DFT results

tetragonal Cr2As in P4/nmm, (110) facet, CrAs termination above Cr | r2SCAN | work function 4.4 eV
tetragonal Rh5TiMg2B2 in P4/mbm, (210) facet, Rh2B2 termination above Rh | r2SCAN | work function 4.8 eV
tetragonal U3Si2C2 in I4/mmm, (101) facet, a half layer of U termination above U and C | r2SCAN | work function 2.7 eV
CeRh3B in Pm-3m, (110) surface, ending in 2 Rh over CeRhB | r2SCAN | work function 3.9 eV
TiFeP in Pnma, (210) surface, ending in P over Ti | r2SCAN | work function 4.2 eV
orthorhombic NiVSi in Pnma, (210) facet, Si termination above V | r2SCAN | work function 4.8 eV
CaCu5-type Cu5Y, (0001) facet, 3 Cu termination above YCu2 | r2SCAN | work function 4.5 eV
Ge5Si11 in P1, (001) surface, ending in Si over Ge, Si and Ge | r2SCAN | work function 4.5 eV
fcc indium, (111) facet, In termination above In | r2SCAN | work function 3.9 eV [lab value: In (I4/mmm): work function = 4.2 eV (clean surface in vacuum)]
rhombohedral Zr3Hf2P2Te4 in R-3m, (0001) facet, Te termination above Hf | r²SCAN+rVV10 | work function 5.2 eV
orthorhombic CoScGe in Pnma, (001) facet, Sc termination above Ge | r2SCAN | work function 3.0 eV
tetragonal GaMnFe2 in I4/mmm, (101) facet, a half layer of Fe termination above Mn | r2SCAN | work function 3.8 eV
cubic Al4Pt4Sr3 in I-43m, (211) facet, 2 Al termination above Sr2Al | r2SCAN | work function 3.5 eV
orthorhombic Cd2PdLa in Cmcm, (100) facet, Cd2PdLa termination above Cd2PdLa | r2SCAN | work function 3.4 eV
tetragonal arsenic pentoxide (As2O5) in P4_12_12, (101) facet, As termination above O and O | r2SCAN | work function 8.3 eV
κ-Mo4Hf9Si, (10-11) facet, Hf termination above 2 Mo | r2SCAN | work function 3.8 eV